- Zr₄CoNi₃ in Pmm2, #25, Hf at the Zr position (next to 4 Co and 3 Ni), 1 out of 16: hybrid DFT (HSE06) density of electronic states g(E) within roughly 0.4 eV on either side of the Fermi level 0.566 states/eV per atom
- La₂PTe in R3m, #160: TM density of electronic states g(E) within roughly 0.4 eV on either side of the Fermi level 0.505 states/eV per atom
- Ca₂MgPt₄Si₃ in P4̄m2, #115, neutral Si-on-Pt antisite (site 2 of 3), periodic cell with 30 atoms: DFT-PBEsol density of electronic states g(E) within roughly 0.4 eV on either side of the Fermi level 0.468 states/eV per atom
- AlB2-type TiB₂ in P6/mmm, #191, As at the Ti position, 1 out of 8: rMS-RPBEl density of electronic states g(E) within roughly 0.4 eV on either side of the Fermi level 0.156 states/eV per atom